InGaZnO4 in the amorphous state, In atom (with a share of the trapped electrons; neighbours O at 2.13, 2.15, 2.17 and 2.22 Å; nearest metal Ga at 2.74 Å; 5.53 Å from the defect) at interstitial H (charge -1; as a hydroxyl; nearest metals Ga at 2.5 Å, Ga at 2.7 Å, In at 2.7 Å, Zn at 2.7 Å and Ga at 2.8 Å)
functional: r²SCAN ΔSCF
remark: not checked against measurements; a learned potential made the glass; it may ionize in a larger cell; metals trap two of the electrons, and in HSE06 such forms are almost never as stable as charge +1; includes a lasting rearrangement of the glass; without the cell's charged background, about 0.2 eV higher per unit of positive charge
EB(In 3d) − ⟨EB(In 3d, defect-free film)⟩: -0.51 eV